DFT results

Task: estimate the WC result for CrMn2Se3 [C2/m].
Answer: net magnetization 0.15 μB/atom